Computed values

HSE06 on r2SCAN geometries gives Ti on Ga's site at the Ga core of the Lomer edge dislocation in GaAs (F-43m) (Burgers vector 1/2⟨110⟩, line along ⟨110⟩, glide plane (001), core structure: 5/7 ring, one defect per 16.0 Å of line) (remark: not checked against measurements; the crystal between the cell's cores is strongly sheared) a ground-state charge of the core-segregated defect, Fermi level 47% of the gap above the valence band edge of 0.00 e, an equilibrium charge state q in the bulk for EF = E_VBM + 47% of Eg of 0.00 e, an ε(+1/0) − E_VBM,bulk at the core of 0.48 eV, a +1/0 charge-state transition energy in the bulk crystal, away from the dislocation, referenced to the bulk valence band edge of 0.29 eV and a 0/-1 charge-state transition energy in the bulk crystal, away from the dislocation, referenced to the bulk valence band edge of 1.17 eV. optB86b-vdW gives a bilayer of GaSe-type Ga2SeTe (Se-Ga-Ga-Te from the bottom) on SnSe2 in AbC CbbC stacking (sites lettered from the bottom, anions in capitals, strained to a common lattice) (remark: not checked against measurements; rough, as the gap is nearly or fully closed) a potential step (top vacuum minus bottom vacuum) of 503.1 mV. r2SCAN molecular dynamics predicts that a recoil event initiated on the arsenic sublattice of aluminum arsenide (F-43m) (struck atom bonded to 4 Al, 29.7 eV transferred, single event, 144 atoms per cell, 0 K, initial momentum along [-0.2 -1 -0.57], 29° off the direction to a bonded atom, Al lying 2.1 Å downrange at a lateral offset of 1.2 Å) has an E_pot(t = 6.49 fs) − E_pot(perfect crystal) of 2.13 eV, an E_pot(t = 7.82 fs) − E_pot(perfect crystal) of 3.13 eV, an E_pot(t = 12.03 fs) − E_pot(perfect crystal) of 6.42 eV, an E_pot(t = 18.39 fs) − E_pot(perfect crystal) of 6.77 eV, an E_pot(t = 27.73 fs) − E_pot(perfect crystal) of 7.99 eV and an E_pot(t = 40.52 fs) − E_pot(perfect crystal) of 11.75 eV. harmonic transition-state theory on rev-vdW-DF2 gives H loss from adsorbed HCN to give CN* and H* on Al/Ir-terminated IrAl(110) with 15.6 atoms/nm² of predeposited Al (supercell area of 1.02 nm²) (remark: this method missed its lab check on clean surfaces' barriers) a log10 kf(200 °C) in s⁻¹ of -5.0, a log10 kf(300 °C) in s⁻¹ of -1.8, a log10 kf(400 °C) in s⁻¹ of 0.4 and a log10 of the reaction probability per incident gas molecule at 300 °C of -4.2. r2SCAN predicts that an O atom (bonded to 2 Ga and 1 Zn; 3.44 Å from the defect) at an O vacancy with one H 3.9 Å away (charge -1; as H on metal; the missing O was bonded to 3 Ga; the metals nearest to the vacant site are Ga at 1.3 Å, Ga at 1.5 Å, Zn at 1.8 Å, Zn at 3.2 Å and Zn at 3.3 Å) in amorphous Ga-Zn oxide (Ga:Zn = 1:1) (remark: not checked against measurements; a learned potential made the glass; metals trap two of the electrons; without the cell's charged background, about 0.2 eV higher per unit of positive charge; with the core hole its sign may differ) has a ΔEB(O 1s, initial state) with respect to the pristine-film O average of -0.34 eV and an initial-state contribution to the O 1s binding energy shift, referenced to the same atom with no defect present of -0.03 eV. r2SCAN predicts that B migration by the interstitial mechanism in Pd2Si (P-62m) (at the highest saddle for diffusion in three dimensions, B next to 4 Pd and 2 Si, host Si displaced off the lattice sites) has a B Bader charge of -0.09 e and a B Bader volume of 7.9 Å³. r2SCAN+rVV10 predicts that a short-circuited TaN(111)/Hf0.5Zr0.5O2(001)/TaN(111) capacitor with a polar Pca2_1 film and Ta-terminated electrodes (8 cation planes thick, ordered alloy, rock-salt TaN strained to fit the film, abrupt single-domain model, polarization counted from cubic fluorite, with 1/2 O added and 1/2 H added for each outermost cation at its top interface, polarized away from the top interface, at the interface that the polarization points away from) (remark: not checked against measurements; an electrode reconstructed) has a vertical distance between the outermost film cations and the electrode's surface plane of 3.00 Å, a buckling Δz of the first electrode plane of 0.16 Å, an electrode Bader charge (half nearest the interface) of 10.23 e/nm², an average Bader charge of the film's outermost H atoms of -0.56 e, an average Bader charge of the film's outermost O atoms of -1.33 e and a signed distance from the film's outermost cation plane to its outermost hydrogen atom (outward positive) of 1.75 Å. LAK on r2SCAN geometries predicts that a Zn atom (bonded to 4 O; 3.26 Å from the defect) at an O vacancy holding two H (charge 0; as two H on metals; the missing O was bonded to 1 Ga and 3 Zn; nearest metals Ga at 1.8 Å, Zn at 2.1 Å, Zn at 2.2 Å, Zn at 3.1 Å and Zn at 3.2 Å) in amorphous Ga-Zn oxide (Ga:Zn = 1:2) (remark: such values missed their lab check; a learned potential made the glass; includes a lasting rearrangement of the glass) has a ⁶⁷Zn quadrupolar coupling constant C_Q of 24.1 MHz.